{"formula": "TiAlN2", "sg": "I41/amd, tetragonal", "case": "C at a vacancy trap on the Al sublattice, C with 1 N in its coordination shell, host N pushed out of the lattice sites", "xc": "r²SCAN", "net Bader charge of carbon [e]": -0.24, "carbon atomic volume V from Bader partitioning [Å3]": 8.6}
{"formula": "MgZnO2:Sb (space group Pmc2₁) with Sb substituting 6.25% of Zn, [Sb_Zn] = 1.3×10²¹ cm⁻³", "case": "ordered alloy, neutral dopant supercell, cell not relaxed after doping (undoped r2SCAN lattice), m site, no spin-orbit", "xc": "HSE06 on r²SCAN geometries", "remark": "this method missed its lab check; another form is close in energy, and other methods may prefer it", "Drude optical mass parallel to a for the undoped host bands rigidly filled with the same number of conduction electrons [m_e]": 0.480, "optical effective mass along b of the undoped host in the rigid-band approximation at the same electron concentration [m_e]": 0.496, "c-axis optical effective mass of the undoped host at the same electron density in the rigid-band approximation [m_e]": 0.488}